| crystal | symmetry | system | method | remark | result |
|---|---|---|---|---|---|
| amorphous indium gallium oxide with an atomic In:Ga ratio of 2:1 | - | O atom (bonded to 3 In and 1 Ga; to 2 In and 1 Ga without the defect; 3.69 Å from the defect) at interstitial H (charge +1; as a hydroxyl; nearest metals In at 2.3 Å, Ga at 2.4 Å, Ga at 2.7 Å, In at 3.0 Å and In at 3.2 Å) | HSE06 on r2SCAN geometries | such values missed their lab check; a learned potential made the glass | ¹⁷O C_Q 4.50 MHz |
| NH₃ adsorbed on the (211) face of iridium already covered with 1.6 cyclopentadienyl ligands per square nanometer | - | periodic surface cell of 1.82 square nanometres | optB88-vdW//rev-vdW-DF2 | the same calculation in rev-vdW-DF2 missed its lab check on clean surfaces | binding energy to the surface (negative if bound) -1.16 eV |
| α-cristobalite SiO2(101) with 4.9 single silanols per nm² | - | band of the antisymmetric C-H stretch of CH3 bonded to Si (6 modes per cell) at the reacting site before the step O-SiMe3* + Al2Me6 → O-Al2Me5* + SiMe4 (earlier: SiMe3(NMe2) binds at O-H and loses NMe2 as HNMe2), 1.6 nm² cell | DFT (PBEsol) | not checked against measurements; rough, from few k-points | in-plane IR intensity per cell (x + y) 15 km/mol |
| F migration in bulk W | - | - | r2SCAN meta-GGA | this method missed its lab check | diffusion activation energy Q, including any defect formation 0.96 eV |
| N1 Ta1 | Fm3̄m | unsupported (111) film with a thickness of 0.38 nm, made, 3 atomic layers, symmetric Ta termination | r2SCAN meta-GGA | this method missed its lab check on elements' work functions | Φ 4.85 eV |
| hydrolytic cleavage of the titanium–oxygen bond of the TiO₂ model compound Ti(OH)₃-OTi(OH)₃ by H2O in an aqueous medium | - | hydrolysis in pure H₂O, 6 explicit waters in addition to the reactants | ωB97M-V/SMD//B3LYP-D4 | this method missed its lab check; the change with temperature is unreliable; the metal has fewer neighbors than in many solids, so may react far more easily than its film; the metal may hold too few waters; ωB97M-V's barriers on metals are below measured ones; forms with a further bridge, which can be much lower, were left out | overall free-energy barrier ΔG‡ (80 °C, largest climb from the reactants or any earlier minimum) 38.7 kJ mol⁻¹; decadic logarithm of the Eyring–Polanyi rate per bond in s⁻¹ at 80 °C in neat water 7.1; overall free-energy barrier ΔG‡ (160 °C, largest climb from the reactants or any earlier minimum) 58.0 kJ mol⁻¹; decadic logarithm of the Eyring–Polanyi rate per bond in s⁻¹ at 160 °C in neat water 6.0 |
| Ru | Fm-3m | in compression along [111], other stresses relaxed | RPBE | not checked against measurements; in r2SCAN an instability sets in before the peak | ideal compressive strength (first maximum of the true stress) 88.1 GPa; compressive engineering strain at peak stress 14 % |
| beta-Ga₂O₃ | - | defect pair of a H interstitial and C at the O position (Hᵢ–C_O), O site type: 3 × Ga at mean 1.91 Å, spin polarization 0 μB at q = +1 and 1 μB at q = 0, metastable minimum used for q = +1 | HSE06 hybrid DFT | a lower electronic state was found; one charge is never the lowest (negative U); one vibration describes it poorly; the host also self-traps holes; from an extrapolated curve; such barriers missed their lab check, and real ones can be far lower | Marcus barrier for valence-band hole capture by the 0 charge state 0.01 eV |